At the GGA-PBE level, InAl2 (space group I4/mmm) shows a N(E) within ~0.2 eV of EF of 0.447 states/eV per atom.